Within r2SCAN, ordered Na2W0.625Mo0.375O4 [P-43m, No. 215] is found to have a V/N of 13.4 Å3/atom.
GaAlO3 [R-3] was studied in r2SCAN, where its V/N equals 9.1 Å3/atom.